DFT results

Q: What does HSEsol give for a sheet of NiSnO2Cl2?
A: The net magnetic moment μ is 0.33 μB/atom.

Q: What does r²SCAN give for tetragonal GeSi11 [P-4m2]?
A: The average volume per atom is 20.3 A^3/atom.